Zn4S2SeTe (P3m1), +4.5% [0001] uniaxial strain; DFT (PBEsol); a-axis lattice constant: 3.915 angstrom; lattice parameter c: 13.58 angstrom; calculated density: 4.902 g/cm^3; ⟨dNN⟩: 2.420 angstrom; minimum first-shell coordination distance d_min of Zn: 2.370 angstrom; largest Zn–ligand distance in the first coordination shell: 2.691 angstrom
RbGaTe2 (P63/mmc); DFT (PBEsol); isotropic shear modulus μ (Hill approximation): 10.76 GPa; E_VRH: 29.02 GPa; elastic tensor component C11: 44.69 GPa; elastic tensor component C12: 31.90 GPa; elastic tensor component C13: 17.71 GPa; elastic tensor component C33: 62.83 GPa
InB4P5 (Cm); PET-OMat-S (machine-learned potential); elastic Debye temperature θD: 688.8 K
Sb6C5Se5 (Cm); r2SCAN meta-GGA; mean density of states in a window of roughly ±0.4 eV centred on EF: 0.218 states/eV per atom
Ba2ZrPbO6 (P4/mmm), same cell size and shape as Ba2ZrTiO6; revTPSS; calculated lowest direct band-gap energy E_dir: 1.657 eV
VMoN2 (P-6m2), -0.5% biaxial strain in the (0001) plane; DFT (PBEsol); out-of-plane strain ε⊥ for the (0001) orientation: 0.268 %
NiSn3O2F10 (C2/m); PBE+U; formation energy: -2.5 eV per atom
HfPtS2Se2, free-standing 2D crystal; PBE0@PBE (remark: doubtful); valence band maximum below the vacuum level: 6.6 eV
boron phosphide (BP), free-standing 2D crystal; r2SCAN meta-GGA; minimum optical phonon frequency ω_min at the Γ point (imaginary modes negative): 311.1 1/cm
Y2SSe2 (P-6m2), (0001)-plane biaxial strain: +2%; DFT (PBEsol); a-axis lattice constant: 4.411 angstrom; lattice parameter c: 8.907 angstrom; calculated density: 4.069 g/cm^3; ⟨dNN⟩: 2.764 angstrom; minimum first-shell coordination distance d_min of Y: 2.547 angstrom; largest Y–ligand distance in the first coordination shell: 3.003 angstrom
Co2NiAg (R3m); vdW-DF-C09 (remark: doubtful: it includes the strain energy of another functional's geometry); formation energy: 0.2 eV per atom
RhPt (R-3m); DFT (PBE); average volume per atom: 15 Å³/atom
Sn2GeSiO8 (Imm2); revTPSS; average volume per atom: 11 Å³/atom
ScSn3Si4 (Pm-3m), -1.5% biaxial strain in the (001) plane; PW91; mean density of states in a window of roughly ±0.2 eV centred on EF: 0.599 states/eV per atom
SnSi9C2 (Cm), -1% [010] uniaxial strain; DFT-LDA; average volume per atom: 17 Å³/atom
InAlPSb (R3m), under 3 GPa pressure; r2SCAN meta-GGA; average volume per atom: 26 Å³/atom